According to r2SCAN+U shifted to the HSE06 gap, NiHg$_2$TeO$_6$ (R$\bar{3}$) has a RI (long-wavelength limit) of 2.23, a high-frequency dielectric constant of 4.95, an optical constant n at 589 nm of 2.33, a Δn (long-wavelength limit) of 0.098, a 589 nm birefringence of 0.117 and a threshold energy for direct absorption of 1 per micrometer of 2.92 eV.
According to r2SCAN shifted to the HSE06 gap, KCsH$_4$ (P1) has a RI (long-wavelength limit) of 1.61, a high-frequency dielectric constant of 2.59, an optical constant n at 589 nm of 1.66, a Δn (long-wavelength limit) of 0.059, a 589 nm birefringence of 0.067 and an Abbe number of 16.
At the r2SCAN shifted to the HSE06 gap level, KMgCl$_3$·6H$_2$O (C2/c) shows a RI (long-wavelength limit) of 1.49, a high-frequency dielectric constant of 2.23, an optical constant n at 589 nm of 1.51, a Δn (long-wavelength limit) of 0.022, a 589 nm birefringence of 0.023 and an Abbe number of 57. Measurements on KMgCl3(H2O)6 (carnallite, Pnna) find a refractive index of 1.475 (single crystal, at 589 nm). Measurements on KMgCl3(H2O)6 (carnallite, orthorhombic, Pnna) find a size of the birefringence of 0.03 (at 589 nm, approximate, maximum).
According to r2SCAN+rVV10 shifted to the HSE06 gap, RbLiSnSe2 (C2/m) has a RI (long-wavelength limit) of 2.46, a high-frequency dielectric constant of 6.07, an optical constant n at 589 nm of 2.80, a Δn (long-wavelength limit) of 0.425, a 589 nm birefringence of 0.699 and a threshold energy for direct absorption of 1 per micrometer of 2.23 eV.
According to r2SCAN+rVV10 shifted to the HSE06 gap, Sn$_3$GeS$_6$ (P2$_1$/m) has a RI (long-wavelength limit) of 2.99, a high-frequency dielectric constant of 8.92, an optical constant n at 589 nm of 3.24, a Δn (long-wavelength limit) of 0.224, a 589 nm birefringence of 0.311 and a threshold energy for direct absorption of 1 per micrometer of 1.22 eV.
According to r2SCAN+U shifted to the HSE06 gap, Cr$_4$Y$_3$LaO$_{12}$ (Pm) has a RI (long-wavelength limit) of 2.11, a high-frequency dielectric constant of 4.47, an optical constant n at 589 nm of 2.16, a Δn (long-wavelength limit) of 0.026, a 589 nm birefringence of 0.028 and an Abbe number of 36.
At the r2SCAN+U+rVV10 shifted to the HSE06 gap level, C6H8FeKN3O10 (P2/c) shows a RI (long-wavelength limit) of 1.80, a high-frequency dielectric constant of 3.23, an optical constant n at 589 nm of 1.21, a Δn (long-wavelength limit) of 0.600, a 589 nm birefringence of 1.279 and a threshold energy for direct absorption of 1 per micrometer of 1.57 eV.
At the r2SCAN+rVV10 shifted to the HSE06 gap level, Ti$_2$Ra$_3$S$_7$ (I4/mmm) shows a RI (long-wavelength limit) of 3.22, a high-frequency dielectric constant of 10.3, an optical constant n at 589 nm of 3.67, a Δn (long-wavelength limit) of 0.328, a 589 nm birefringence of 0.213 and a threshold energy for direct absorption of 1 per micrometer of 0.81 eV.
At the r2SCAN+rVV10 shifted to the HSE06 gap level, CaAsSe3 (P21/c) shows a RI (long-wavelength limit) of 2.75, a high-frequency dielectric constant of 7.57, an optical constant n at 589 nm of 3.14, a Δn (long-wavelength limit) of 0.114, a 589 nm birefringence of 0.254 and a threshold energy for direct absorption of 1 per micrometer of 2.47 eV.
At the r2SCAN+rVV10 shifted to the HSE06 gap level, C$_7$H$_{16}$N$_2$O$_4$ (P2$_1$) shows a RI (long-wavelength limit) of 1.56, a high-frequency dielectric constant of 2.43, an optical constant n at 589 nm of 1.57, a Δn (long-wavelength limit) of 0.031, a 589 nm birefringence of 0.033 and an Abbe number of 66.
At the r2SCAN+rVV10 shifted to the HSE06 gap level, Cs2RbSb2Cl9 (P-3m1) shows a RI (long-wavelength limit) of 2.00, a high-frequency dielectric constant of 3.98, an optical constant n at 589 nm of 2.13, a Δn (long-wavelength limit) of 0.001, a 589 nm birefringence of 0.011 and an Abbe number of 8.3.
At the r2SCAN+rVV10 shifted to the HSE06 gap level, GaAuI$_4$ (I$\bar{4}$) shows a RI (long-wavelength limit) of 2.27, a high-frequency dielectric constant of 5.14, an optical constant n at 589 nm of 2.42, a Δn (long-wavelength limit) of 0.002, a 589 nm birefringence of 0.016 and an Abbe number of 9.5.